Within r2SCAN+rVV10, the etch step (*Ge)2(*GeH)Ge(OH) + HF(g) → (*Ge)2(*GeH)GeF + H2O(g) (HF replacing OH) on Ge(100)-(2×1) saturated with coadsorbed OH and H (one of each per dimer, OH in a same-side arrangement along the row) (at the Ge that starts bonded to O at 1.80, Ge at 2.44, Ge at 2.45 and Ge at 2.52 Å, whose 1.80 Å bond breaks, 1.28 nm² cell) (remark: this method missed its lab check on barriers) is found to have a forward barrier from the adsorbed state of 0.54 eV, an E(TS) − E(separated reactants) of -0.28 eV, a reverse activation energy relative to the adsorbed products of 0.60 eV and an overall activation energy (maximum energy rise from any state to any later state, desorption included) of 0.60 eV.
Within r2SCAN+rVV10, the reaction Ta-N-H* + AlCl3 → Ta-N-AlCl2* + HCl (next cycle's ligand exchange; following N-H* + TaCl5 → N-TaCl4* + HCl and then N-TaCl4* + NH3 → N-TaCl3(NH2)* + HCl and then N-TaCl3(NH2)* + NH3 → N-TaCl2(NH2)2* + HCl and then N-TaCl2(NH2)2* + NH3 → N-TaCl(NH2)3* + HCl and then N-TaCl(NH2)3* + NH3 → N-Ta(NH2)4* + HCl; the grafted Ta is bonded to one NH of the surface) on β-Si₃N₄(0001) functionalized with 6.0 NH₂ and 6.0 NH per square nanometer (1.50 nm² cell) (remark: this method missed its lab check on barriers; a higher saddle may lie on the way; a lower path may exist) is found to have an E_act, referenced to an intermediate of 1.37 eV, a ΔE‡ relative to separated reactants of -1.60 eV and a reverse activation energy relative to the adsorbed products of 1.03 eV.
Within HSE06-D3(BJ)//r2SCAN+rVV10, the ligand transfer O* + PCl3 → O-PCl2* + Cl*, which hands Cl to a top Zr atom (originally bonded to 6 O) on bare monoclinic ZrO2(-111) (1.33 nm² cell) (remark: not checked against measurements; a higher saddle may lie on the way; a lower path may exist; other bonds change too; the saddle may be that of another motion) is found to have an activation energy Ea, referenced to the adsorbed state of 1.39 eV, an energy of the transition state relative to the isolated reactants of 0.15 eV, an ETS − E_intermediate for the reverse step of 3.38 eV and an overall barrier height, max(Ej − Ei) for state j after state i of 1.39 eV.
Within r2SCAN+rVV10, the reaction Si-H* + Al(OMe)3 → Si-Al(OMe)2* + MeOH (ligand exchange on a hydrogen-ended surface) on Si(100)-(2×1):H (one H per dimer atom) (1.18 nm² cell) (remark: not checked against measurements) is found to have a forward barrier from the adsorbed state of 0.89 eV, a ΔE‡ relative to separated reactants of 0.27 eV, a reverse activation energy relative to the adsorbed products of 0.88 eV and an overall activation energy (maximum energy increase from any state to any later state, including desorption) of 1.27 eV.
The reaction C2H2(g) → C2H2* (addition to dangling bonds; one C atom bonds to the bare site) at a bare Si atom on 3C-SiC(001)-2x1, H-covered except at the site (a neighbouring Si bears H, 1.52 nm² cell) was studied in rev-vdW-DF2//r2SCAN+rVV10 (remark: r2SCAN+rVV10 missed its lab check on barriers), where its Ea (relative to the adsorbed state) equals 0.10 eV, its apparent activation energy (TS relative to the separated reactants) equals -0.06 eV, its reverse activation barrier Ea(rev) equals 0.86 eV and its overall kinetic barrier (largest cumulative energy climb between any state and a later one) equals 0.10 eV.
The reaction O-H* + GeCl4 + NH3 → O-GeCl3* + NH3·HCl (first ligand exchange) on (101) surface of α-cristobalite SiO₂ with 4.9 Q³ silanols per nm² (1.63 nm² cell) was studied in HSE06-D3(BJ)//r2SCAN+rVV10 (remark: r2SCAN+rVV10 missed its lab check on barriers), where its forward barrier from the adsorbed state equals 0.22 eV, its ΔE‡ relative to separated reactants equals -1.07 eV and its reverse activation energy relative to the adsorbed products equals 0.71 eV.
Within RPBE//r2SCAN+rVV10, the reaction O-H* + Sn(hmds)2 → O-Sn(hmds)* + SiMe3(NHSiMe3) (first ligand exchange; hmds = bis(trimethylsilyl)amido) on hydroxylated rutile SnO2(110), with 4.7 terminal OH and 4.7 bridging OH per nm² (1.29 nm² cell) (remark: r2SCAN+rVV10 missed its lab check on barriers; crowded by its periodic images; other bonds change too; sensitive to the slab's thickness) is found to have an Ea (relative to the adsorbed state) of 0.50 eV, an apparent activation energy (TS relative to the separated reactants) of 2.01 eV and a reverse activation energy from the adsorbed products of 1.04 eV.
The etch step (*Si)SiH3 → *SiH + SiH2(g) (SiH2 leaving; once the site has reacted with 2 H2) on H-covered Si₀.₅Ge₀.₅(100) surface (2×1, 1 H on each dimer atom) (at the Si that starts bonded to H at 1.48, H at 1.49, H at 1.49 and Si at 2.35 Å, whose 1.48 Å bond breaks, whose 2.35 Å bond breaks, 1.22 nm² cell) was studied in RPBE//r2SCAN+rVV10 (remark: r2SCAN+rVV10 missed its lab check on barriers; a lower path may exist; may include the relief of strain in an etched pit; no saddle was found; one random arrangement of the alloy), where its kinetic barrier equals 2.09 eV.
The reaction O-H* + MgCp2 → O-Mg(C5H5)* + CpH (first ligand exchange) on hydroxylated wurtzite ZnO(10-10), with 3.0 terminal OH, 3.0 bridging OH and 3.0 H2O per nm² (1.34 nm² cell) was studied in RPBE//r2SCAN+rVV10 (remark: r2SCAN+rVV10 missed its lab check on barriers; a higher saddle may lie on the way; other bonds change too), where its Ea (relative to the adsorbed state) equals 0.27 eV, its apparent activation energy (TS relative to the separated reactants) equals 0.74 eV, its reverse activation energy from the adsorbed products equals 1.10 eV and its overall activation energy, largest rise from any state to a later one, with desorption included equals 0.74 eV.
Within RPBE//r2SCAN+rVV10, the reaction OH* + tBuOH → OtBu* + H2O (surface group's replacement) on hydroxylated (111) surface of bixbyite-type In₂O₃, bearing 3.4 bridging OH groups per square nanometre (1.78 nm² cell) (remark: not checked against measurements; the barrier may be largely the molecule's release from another site; the product isn't quite the equation's) is found to have an Ea (relative to the adsorbed state) of 0.40 eV, an apparent activation energy (TS relative to the separated reactants) of 0.22 eV, a reverse activation energy from the adsorbed products of 0.00 eV and an overall activation energy, largest rise from any state to a later one, with desorption included of 0.47 eV.
The reaction Co(CO)3(NO) → Co(CO)2(NO)* + CO (neutral ligand's displacement) on (0001)-oriented α-Al₂O₃ with a hydroxylated surface, 15.3 bridge-bonded OH per nm² (1.37 nm² cell) was studied in HSE06-D3(BJ)//r2SCAN+rVV10 (remark: not checked against measurements; its electronic state is in doubt), where its Ea (relative to the adsorbed state) equals 1.30 eV, its apparent activation energy (TS relative to the separated reactants) equals 0.74 eV, its reverse activation energy from the adsorbed products equals 0.72 eV and its overall activation energy, largest rise from any state to a later one, with desorption included equals 1.30 eV.
Within HSE06-D3(BJ)//r2SCAN+rVV10, the etch step *TiF + *O + HF(g) + H2O(g) → *TiF-F + *O-H + H2O(g) (HF splitting its H-F bond over TiF and O, with H2O as the proton's relay) on fluorinated rutile TiO₂(110) (5.2 terminal F/nm², 5.2 bridging F/nm²) (1.15 nm² cell) (remark: not checked against measurements; a higher saddle may lie on the way; sensitive to the slab's thickness; the saddle covers only a later part of the step; the surface is metastable, as it has a lower form) is found to have an activation energy Ea, referenced to the adsorbed state of 1.10 eV and an energy of the transition state relative to the isolated reactants of 0.33 eV.
The reaction N-H* + AlMe3 → N-AlMe2* + CH4 (first ligand exchange) on NH-terminated TiN(111) with NH at every N site of the next layer (0.93 nm² cell) was studied in RPBE//r2SCAN+rVV10 (remark: r2SCAN+rVV10 missed its lab check on barriers), where its Ea (relative to the adsorbed state) equals 0.77 eV, its apparent activation energy (TS relative to the separated reactants) equals 1.03 eV, its reverse activation energy from the adsorbed products equals 1.98 eV and its overall activation energy, largest rise from any state to a later one, with desorption included equals 1.03 eV.
The ligand transfer F* + Hhfac → hfac* + HF, which hands hfac to a top Ga atom (originally bonded to 5 F) on GaF₃(01-12) slab at its fivefold-coordinated site (2.01 nm² cell) was studied in RPBE//r2SCAN+rVV10 (remark: r2SCAN+rVV10 missed its lab check on barriers; a lower path may exist), where its activation energy Ea, referenced to the adsorbed state equals 1.80 eV, its energy of the transition state relative to the isolated reactants equals 1.74 eV and its reverse activation energy from the adsorbed products equals 1.08 eV.